1L MoTe2 in contact with Cd(10-10) | r²SCAN+rVV10 with HSE06 band edges (remark: this method failed a lab check: a barrier's change between two contacts, against spectra) | Schottky barrier height for electrons: 0.471 eV | Schottky barrier height for holes: 0.905 eV
Cu(111) on top of N-terminated Ta2N(−12−11) | r²SCAN+rVV10 | W_sep: 2.90 J m-2 | work of adhesion (lesser of the work of separation and twice the metal surface energy): 2.90 J m-2 | Young–Dupré contact angle: 56 ° | interlayer distance at the interface: 1.42 Å
F-43m GaSb(110) on F-43m BAs(110) | r²SCAN+rVV10 with HSE06 band edges | valence band discontinuity ΔEv (positive if higher in GaSb): 0.14 eV | conduction band discontinuity ΔEc (positive if higher in GaSb): -1.00 eV
TiN(001) on YB2(10−11) (aluminium diboride structure) | r²SCAN+rVV10 | interlayer distance at the interface: 2.43 Å
W(110) [Im-3m] grown on CuAl2(110) [I4/mcm] | r²SCAN+rVV10 | W_sep: 4.31 J m-2 | shortest interatomic distance across the interface: 2.61 Å | work function difference (W minus CuAl2): 0.32 eV
PtSb(10-10) [P6_3/mmc] grown on BaZrO3(100) [Pm-3m] | r²SCAN+rVV10 (remark: this method failed a lab check: work of separation) | W_sep: 0.75 J m-2
TiO2(110) [P4_2/mnm] grown on Ba2ZnSb2(110) [Ibam] | r²SCAN+rVV10 | W_sep: 0.85 J m-2 | shortest interatomic distance across the interface: 2.56 Å | interfacial dipole energy: 2.45 eV
Cu(001) on ZrC(110) (rock salt structure) | r²SCAN+rVV10 | interlayer distance at the interface: 1.85 Å
WGe2 on Si(111) | DFT (r2SCAN) | interfacial energy: 1.00 J m-2
MoTeSe on MoSSe | r²SCAN+rVV10 with HSE06 band edges (remark: this method failed a lab check: barrier for holes) | valence band discontinuity ΔEv (positive if higher in MoSSe): 0.164 eV
Pnma La2TiO5(001) on Pnnm InS(100) | r²SCAN+rVV10 | W_sep: 1.34 J m-2 | shortest interatomic distance across the interface: 2.06 Å | interfacial dipole energy: -2.88 eV
Ga(010) on top of YVO4(110) | r²SCAN+rVV10 (remark: this method failed a lab check: a work of adhesion's change between two substrates) | W_sep: 0.64 J m-2 | work of adhesion (lesser of the work of separation and twice the metal surface energy): 0.64 J m-2 | Young–Dupré contact angle: 121 °
2D heterostructure InSe/CdPSe3 | r²SCAN+rVV10 with HSE06 band edges | conduction band discontinuity ΔEc (positive if higher in InSe): -0.203 eV
Cr(110) on top of NaTaO3(010) | r²SCAN+rVV10 | interlayer distance at the interface: 1.44 Å
β-Ga1.75In0.25O3/β-Al0.25In0.25Ga1.5O3, (−201) orientation, at the in-plane lattice constant of β-Ga1.75In0.25O3 | a dielectric-dependent hybrid + SOC | conduction band discontinuity ΔEc (positive if higher in β-Al0.25In0.25Ga1.5O3): 0.145 eV | calculated bandgap of β-Ga1.75In0.25O3: 4.757 eV | calculated bandgap of β-Al0.25In0.25Ga1.5O3: 4.881 eV
Os(0001) on top of baddeleyite-type HfO2(−111) | r²SCAN+rVV10 | interlayer distance at the interface: 1.59 Å
CdS(110) [F-43m] deposited on Bi2O2Se(103) [I4/mmm] | r²SCAN+rVV10 with HSE06 band edges | valence band discontinuity ΔEv (positive if higher in CdS): -0.67 eV
Ti2O(0001) [P-3m1] grown on Fe2O3(0001) [R-3c] | r²SCAN+rVV10 (remark: this method failed a lab check: work of separation) | W_sep: 4.47 J m-2
1L SnSe in contact with Tl(0001) | r²SCAN+rVV10 with HSE06 band edges (remark: this method failed a lab check: a barrier's change between two contacts, against spectra) | Schottky barrier height for electrons: 0.441 eV | Schottky barrier height for holes: 1.104 eV
ScAlN2(110) [Pmc2_1] grown on NiAl(110) [Pm-3m] | r²SCAN+rVV10 (remark: an idealized interface; this method failed its lab check) | inverse interface capacitance (electronic response only): -0.3 m²/F | excess equivalent oxide thickness Δteq at fixed ionic positions: -0.1 Å
Pd5B2 in contact with GaN(000-1) | r²SCAN with HSE06 band edges (remark: this method failed its lab check) | Schottky barrier height for electrons: 0.40 eV | Schottky barrier height for holes: 2.75 eV
Al2Hf2O7 in contact with InGaAs2 | DFT (r2SCAN) (remark: a learned potential made the glass; this method failed its lab check) | density of the insulating layer: 6.537 g/cm3 | high-frequency dielectric constant of the insulator: 3.517
monolayer antimonene on TiC(100) | r²SCAN+rVV10 with HSE06 band edges (remark: this method failed a lab check: a barrier's change between two contacts, against spectra) | Schottky barrier height for electrons: 0.84 eV | Schottky barrier height for holes: 0.629 eV
Ca2Nb2O7(110) [Fd-3m] deposited on La2Zr2O7(110) [Fd-3m] | r²SCAN+rVV10 with HSE06 band edges | valence band discontinuity ΔEv (positive if higher in Ca2Nb2O7): 1.55 eV | conduction band discontinuity ΔEc (positive if higher in Ca2Nb2O7): -1.07 eV